First-principles data

We ran r2SCAN meta-GGA on Ca$_5$Zn$_4$Sn (P4/mmm, No. 123) and found that its states at the Fermi level per eV per atom of its element (Ca 3d) is 0.54, its states at the Fermi level per eV per atom of its element (Zn 3d) is 0.005, its states at the Fermi level per eV per atom of its element (Sn 5s) is 0.043 and its states at the Fermi level per eV per atom of its element (Sn 5p) is 0.52.

When Cu$_2$Ti$_3$V(PO$_4$)$_6$ (P1, No. 1) is calculated with r²SCAN+U, the states at the Fermi level per eV per atom of its element (Cu 3d) is 2.95, the states at the Fermi level per eV per atom of its element (Ti 3d) is 0.032, the states at the Fermi level per eV per atom of its element (V 3d) is 0.47, the states at the Fermi level per eV per atom of its element (P 3p) is 0.011 and the states at the Fermi level per eV per atom of its element (O 2p) is 0.054.

We ran r2SCAN meta-GGA on MgHf2Cu2 (P4/mbm) and found that its states at the Fermi level per eV per atom of its element (Hf 5d) is 1.25 and its states at the Fermi level per eV per atom of its element (Cu 3d) is 0.15.

We ran r2SCAN meta-GGA on Pd$_6$GeAs$_2$ (P$\bar{6}$2m, No. 189) and found that its states at the Fermi level per eV per atom of its element (Pd 4d) is 0.34, its states at the Fermi level per eV per atom of its element (Ge 4s) is 0.046, its states at the Fermi level per eV per atom of its element (Ge 4p) is 0.23, its states at the Fermi level per eV per atom of its element (As 4s) is 0.14 and its states at the Fermi level per eV per atom of its element (As 4p) is 0.61.